| Compound | Case | Functional | Total hafnium spin population [electrons] | Total oxygen spin population [electrons] |
|---|---|---|---|---|
| monoclinic HfO2 | hafnium self-interstitial, charge +3, spin 1/2, about C1 symmetry | r²SCAN on HSE06 geometries | 0.73 | 0.27 |